C on O's site in a stack of orthorhombic Hf0.5Zr0.5O2 between TiN(111) electrodes, 1.4 Å from the electrode's outer plane at interface 1, at a site bonded to 3 Ti + 1 Zr, 6.3×10¹³ per cm² by r2SCAN (remark: one site in one model; the defect moves or rebonds away from this site; the oxide holds a little charge at the Fermi level; only its sign was checked against measurements) → change in the barrier to electrons at the gate electrode (positive when the effective work function goes up) -0.01 eV
β-Si3N4(0001) with 6.0 OH and 6.0 NH per nm², recoil ejection of H from the surface, kick along the outward normal to the H atom, which has 1 H-O bond to the surface and lies 0.07 Å below the highest atom, 1.50 nm² cell at 0 K, one trajectory after a recoil of 7.51 eV by r2SCAN molecular dynamics → surface-normal KE of H (t = 1.43 fs) 7.01 eV, surface-normal KE of H (t = 2.99 fs) 4.85 eV, surface-normal KE of H (t = 4.86 fs) 2.30 eV, surface-normal KE of H (t = 8.01 fs) 0.78 eV, surface-normal KE of H (t = 12.76 fs) 0.45 eV
substitutional Nb at the W site in a freestanding 2H-WSe2 monolayer under a tensile biaxial strain of 4% by HSE06 (remark: such sites, shapes and spins missed their lab check) → shortest Nb–Se interatomic distance at charge +1 2.60 Å, q_Bader(Nb), charge state +1 1.55 e, overall spin moment when the charge is 0 1 μ_B, shortest Nb–Se interatomic distance at charge 0 2.60 Å, q_Bader(Nb), charge state 0 1.54 e, overall spin moment when the charge is -1 0.0 μ_B
the C40 NbSi2(0001) / 3.3 O atoms per nm² / C40 NbSi2(0001) junction, listed from the bottom up, close-packed rows parallel by r2SCAN + Landauer transport (remark: this method missed its lab check on sharp joins of pure metals; an idealized interface; it has moments that may be an artifact; a lower structure may exist) → AR 2.09 fΩ m², mean electron reflection probability 42.0 %, Landauer conductance divided by cross-sectional area 0.2005 ×10¹⁵ S/m²
clean hexagonal La2O3(0001) surface, cell area 1.20 nm² by HSE06-D3(BJ)//r2SCAN+rVV10 → valence band maximum of the slab relative to vacuum -6.37 eV, conduction band edge position of the slab vs. vacuum -0.98 eV
*WO(N(CH3)2) → *W(N(CH3)2) + *O step on tungsten (110) by harmonic transition-state theory on r2SCAN+rVV10//rev-vdW-DF2 (remark: the same calculation in rev-vdW-DF2 missed its lab check on barriers) → log₁₀ of the forward rate constant kf (s⁻¹) at 200 °C 0.5, log₁₀ of the forward rate constant kf (s⁻¹) at 300 °C 2.7, log₁₀ of the forward rate constant kf (s⁻¹) at 400 °C 4.3, log10(k_rev/s⁻¹) at 300 °C, per site at unit coverages 5.4
amorphous In-Ga-Zn-O (In:Ga:Zn = 2:1:2), O atom (neighbours Zn at 1.98 Å (which has 4 O), Zn at 2.03 Å (5 O), In at 2.15 Å (6 O), In at 2.23 Å (5 O); 2.99 Å from the defect) at interstitial H (charge -1; as H on metal; nearest metals Zn at 1.8 Å, In at 1.8 Å, Zn at 3.0 Å, Ga at 3.0 Å and In at 3.0 Å) by r2SCAN (remark: not checked against measurements; a learned potential made the glass; usually not the lowest form at this charge; includes a lasting rearrangement of the glass; without the cell's charged background, about 0.2 eV higher per unit of positive charge; with the core hole its sign may differ) → O 1s binding energy shift without final-state effects, relative to the O average in the defect-free film -0.23 eV, initial-state chemical shift of the O 1s XPS binding energy from the same atom's defect-free value -0.27 eV
Si4O5N2 glass, reaction Si-N + H2O → Si-OH + H-N of one molecule with one Si-N bond, one typical site, r(Si–N) = 1.73 Å, CN of attacked Si = 2 O + 2 N, CN of leaving N = 3 Si, θ(Si–N–Si) = 131°, 131° from the reacting bond by PBE0-D3(BJ) on r2SCAN+rVV10 geometries (remark: a learned potential made the glass; the attacked bond doesn't fully break; a higher saddle may lie on the way) → calculated zone-center band gap of the transition-state supercell 5.92 eV
a-InGaZnO4 with OH coverage of 6.9 nm⁻², Cl atom (in ClMoO2; bonded to Mo; accepting an H bond from O) of the adsorbed product of the step O-H* + MoO2Cl2 → O-MoO2Cl* + HCl, adsorbed at an areal density of 0.86/nm² by PBEsol ΔSCF on r2SCAN+rVV10 geometries (remark: not checked against measurements; one small patch, and a learned potential made the glass; the surface is metastable, as it has a lower form; the product may have lower forms) → ΔBE(Cl 2p3/2) vs. Cl bonded to Mo in MoO2Cl2(g) -2.28 eV
non-crystalline Ga-Zn oxide of metal composition Ga:Zn = 1:5, Zn atom (neighbours O at 1.88, 1.99 and 2.03 Å; H at 1.63 Å; nearest metal Zn at 2.65 Å; 1.63 Å from the defect) at an O vacancy holding one H (charge +1; as H on metal; the missing O was bonded to 4 Zn; nearest metals Zn at 1.7 Å, Zn at 2.1 Å, Zn at 2.7 Å, Zn at 2.7 Å and Ga at 3.2 Å) by LAK on r2SCAN geometries (remark: such values missed their lab check; a learned potential made the glass) → ⁶⁷Zn quadrupole coupling constant (C_Q) -17.4 MHz, EFG asymmetry parameter η 0.09
gaseous Ni(mmp)2, mmp: 1-methoxy-2-methyl-2-propoxo by PBE0-D3(BJ) → shortest Ni-O bond length (center to ligand) 1.812 Å, longest center-to-ligand Ni-O distance 2.097 Å, IAO atomic charge at the Ni centre 1.21 e, QTAIM charge on the central Ni 1.22 e
surface reaction NH2* + O* ⟶ NH* + OH* on the Co/Si-terminated CoSi2(110) slab by optB88-vdW//rev-vdW-DF2 (remark: not checked against measurements) → surface reaction energy ΔE, each adsorbate in its own cell 0.68 eV
an O vacancy in a stack of monoclinic ZrO2(010) between TiN(001) electrodes with 5.5 more O per nm², 9.3 Å from the electrode's outer plane at interface 1, in the monoclinic ZrO2, at a site bonded to 3 Zr, 9.2×10¹³ per cm² by LAK (remark: one site in one model; another charge is nearly as low) → charge state q(EF = EF,electrode) 1 e, defect-induced gain in Bader electrons of the electrode 0.37
bare Ru(0001), N atom (bonded to 2 C and Hf) of intact adsorbed Hf(NMe2)4, coverage 0.99 per nm² by r2SCAN on r2SCAN+rVV10 geometries → ground-state Bader charge of N -1.29 e
amorphous In-Ga-Zn-O (In:Ga:Zn = 5:1:3), In atom (bonded to 6 O; 3.41 Å from the defect) at an O vacancy holding one H (charge -1; as H on metal; the missing O was bonded to 3 In and 1 Zn; nearest metals In at 1.7 Å, Zn at 2.1 Å, In at 2.5 Å, In at 2.6 Å and In at 3.4 Å) by HSE06 on r2SCAN geometries (remark: such values missed their lab check, which had only other elements; a learned potential made the glass; it may ionize in a larger cell; metals trap two of the electrons, and in HSE06 such forms are almost never as stable as charge +1) → quadrupole coupling constant C_Q of ¹¹⁵In -290 MHz
one Cr atom on free-standing monolayer GaSe with one Se vacancy in the upper face by RPBE on r2SCAN+rVV10 geometries (remark: not checked against measurements; a trap on the path costs more to leave; from below, a trap on the path costs more to leave; the highest hop lies on one face, not in the crossing; leaving the opening costs more) → through-sheet diffusion barrier from above, starting at the landing site 1.20 eV, through-sheet diffusion barrier from below, starting at the landing site 0.29 eV